First-principles data

ordered AlP0.6As0.4 in Cm, neutral Vac_As (site 2 of 2), 30-atom simulation cell, with respect to the elemental phases
functional: DFT-r2SCAN
remark: doubtful: it includes the strain energy of another functional's geometry
defect formation energy: 4.41 eV